Calculated properties

We ran DFT (r2SCAN) on an H atom (neighbours Zn at 1.66 Å (which has 3 O), Zn at 1.69 Å (3 O); nearest O at 2.65 and 2.87 Å) at an O vacancy holding one H (charge +1; as H on metal; the missing O was bonded to 2 Ga and 2 Zn; nearest metals Zn at 1.6 Å, Zn at 2.2 Å, Ga at 2.3 Å, Ga at 2.6 Å and Ga at 3.5 Å) in a-InGaZnO$_4$ obtained at a quenching rate of 3 K ps⁻¹ (remark: such values missed their lab check, which had only other elements; a learned potential made the glass) and found that its ²H QCC (C_Q) is 0.048 MHz and its quadrupolar asymmetry parameter η$_Q$ is 0.86.